Calculated properties

zinc-doped GaSb with a dopant concentration of 10^19.51 cm⁻³, annealed at 400 °C after growth at 400 °C, an anion share of 0.73 and a hydrogen partial pressure of 10^−1 bar by our DFT code (r2SCAN) -> log10 of the holes per cm³ 19.51, acceptor level 0.0106 eV, log10 of the solubility per cm³ 20.63, supersaturation -0.566 eV
Li-doped SnO (10^17 cm⁻³) grown at 400 °C with an anion share of 1 by our DFT code (r2SCAN) -> log10 of the holes per cm³ 19.35, acceptor level 0.0606 eV, supersaturation -0.414 eV
Be-doped GaSb (10^18.5 cm⁻³) grown at 600 °C with an anion share of 0.5 by our DFT code (r2SCAN) -> log10 of the holes per cm³ 18.68, log10 of the solubility per cm³ 20.30, supersaturation -0.610 eV
P-doped ZnTe (10^17.9 cm⁻³) grown at 650 °C with an anion share of 0.45 by our DFT code (r2SCAN) -> log10 of the holes per cm³ 17.80, acceptor level 0.0447 eV, supersaturation -0.664 eV
niobium-doped WS2 with a dopant concentration of 10^20.7 cm⁻³, annealed at 425 °C after growth at 925 °C, an anion share of 0.8 and a hydrogen partial pressure of 10^−3.5 bar by our DFT code (r2SCAN) (remark: hydrogen from H2 or its compound with the anion, whichever gives it the lower chemical potential) -> log10 of the holes per cm³ 20.70, acceptor level 0.110 eV, supersaturation -0.0442 eV
As-doped ZnTe (10^18 cm⁻³) grown at 600 °C with an anion share of 0.2 by VASP (PBEsol) -> log10 of the holes per cm³ 17.87, log10 of the solubility per cm³ 20.01, supersaturation -0.734 eV
GaP–GaAs alloy (38% GaAs) doped with Be to 10^19.3 cm⁻³, grown at 720 °C, anion share 1 and a hydrogen partial pressure of 10^−1 bar, with a post-growth anneal at 550 °C by our DFT code (r2SCAN) -> log10 of the holes per cm³ 19.30, acceptor level 0.0320 eV, supersaturation 0.114 eV
Nb-doped MoS2 (10^19.4 cm⁻³) grown at 1100 °C with an anion share of 0.9 by HSE06 defect energies with mass action -> log10 of the holes per cm³ 18.29, log10 of the solubility per cm³ 20.69, supersaturation -0.891 eV
Na-doped SnS (10^18.56 cm⁻³) grown at 300 °C with an anion share of 1 by HSE (33% exact exchange) defect energies in mass action -> log10 of the holes per cm³ 18.57, supersaturation -0.104 eV
Si_(1−x)Ge_x (x = 35%) doped with 10^20 cm⁻³ Ga and grown at 500 °C by our DFT code (r2SCAN) -> log10 of the holes per cm³ 20.00, supersaturation 0.0407 eV
gallium-doped silicon grown at 850 °C with a dopant concentration of 10^18.4 cm⁻³ by VASP (PBEsol) -> log10 of the holes per cm³ 18.31, acceptor level 0.0362 eV, supersaturation -0.408 eV
BAs, doped with 10^19.7 cm⁻³ Be, grown at 880 °C with anion share 0.2 by VASP (PBEsol with hybrid band edges) -> log10 of the holes per cm³ 19.70, acceptor level 0.0474 eV, supersaturation 0.252 eV
CdTe, doped with 10^20.6 cm⁻³ Li, grown at 1000 °C with anion share 1 by our DFT code (r2SCAN) -> log10 of the holes per cm³ 20.26, acceptor level 0.0498 eV, log10 of the compensating charge per cm³ 19.67, log10 of the solubility per cm³ 21.40, supersaturation -0.143 eV
boron-doped silicon grown at 1100 °C with a dopant concentration of 10^20.07 cm⁻³ by our DFT code (r2SCAN) -> log10 of the holes per cm³ 20.07, acceptor level 0.0274 eV, supersaturation 0.0321 eV
Al-doped 4H-SiC (N_Al = 10^17 cm⁻³, T_growth = 2100 °C, anion share = 1) by our DFT code (r2SCAN) -> log10 of the holes per cm³ 16.73, log10 of the compensating charge per cm³ 13.3, supersaturation -2.37 eV
Na-doped CuI (10^17 cm⁻³) grown at 200 °C with an anion share of 0.77 by HSE (33% exact exchange) defect energies in mass action -> log10 of the holes per cm³ 19.94, log10 of the solubility per cm³ 12.23, supersaturation 0.448 eV
SnSe, doped with 10^20.3 cm⁻³ Li, grown at 700 °C with anion share 1 by HSE (33% exact exchange) defect energies in mass action -> log10 of the holes per cm³ 20.32, supersaturation 0.202 eV
400 °C-grown GaAs + 25% AlAs alloy (anion share 0, Be dopant at 10^18.55 atoms/cm³) by VASP (PBEsol with hybrid band edges) -> log10 of the holes per cm³ 18.00, supersaturation 0.328 eV
Be-doped GaAs (10^20.48 cm⁻³) grown at 900 °C with an anion share of 0.72 by HSE (33% exact exchange) defect energies in mass action -> log10 of the holes per cm³ 20.38, log10 of the solubility per cm³ 19.87, supersaturation 0.290 eV
niobium-doped WSe2 with a dopant concentration of 10^20.5 cm⁻³, annealed at 425 °C after growth at 1100 °C, an anion share of 0.3 and a hydrogen partial pressure of 10^−3.5 bar by our DFT code (r2SCAN) -> log10 of the holes per cm³ 20.50, acceptor level 0.0823 eV, log10 of the solubility per cm³ 21.08, supersaturation -0.389 eV
Ge–45% Si alloy with aluminum doping of 10^16.6 cm⁻³, grown at 600 °C under a hydrogen partial pressure of 10^−1 bar and post-annealed at 300 °C by VASP (PBEsol with hybrid band edges) -> log10 of the holes per cm³ 16.59, acceptor level 0.0185 eV, supersaturation -0.654 eV
WS2 with 25% MoS2, doped with 10^20.6 cm⁻³ Nb, grown at 1025 °C with anion share 0.65 by VASP (PBEsol with hybrid band edges) -> log10 of the holes per cm³ 20.60, log10 of the solubility per cm³ 20.42, supersaturation 0.179 eV
aluminum-doped 4H-SiC with a doping concentration of 10^20.4 cm⁻³, annealed at 1200 °C after growth at 2200 °C, an anion share of 1 and a hydrogen pressure of 10^−1 bar by our DFT code (r2SCAN) (remark: hydrogen from H2 or its compound with the anion, whichever gives it the lower chemical potential) -> log10 of the holes per cm³ 20.40, log10 of the solubility per cm³ 20.65, supersaturation -0.253 eV
GaAs–GaP alloy (35% GaP) doped with Mg to 10^18.8 cm⁻³, grown at 1000 °C, anion share 0.75 and a hydrogen partial pressure of 10^−1 bar, with a post-growth anneal at 475 °C by HSE (33% exact exchange) defect energies in mass action -> log10 of the holes per cm³ 18.80, supersaturation -0.167 eV